DFT results

Within HSE06 on r²SCAN geometries, an O atom (bonded to 3 In and 1 Ga; 3.78 Å from the defect) at an O vacancy holding one H (charge -1; as H on metal; the missing O was bonded to 3 In and 1 Ga; nearest metals In at 1.9 Å, In at 2.0 Å, Ga at 2.1 Å, In at 2.7 Å and Ga at 3.7 Å) in a-InGaO (In:Ga = 3:1) (remark: such values missed their lab check; a learned potential made the glass; it may ionize in a larger cell; metals trap two of the electrons, and in HSE06 such forms are almost never as stable as charge +1) is found to have a quadrupole coupling C_Q of ¹⁷O of -2.17 MHz.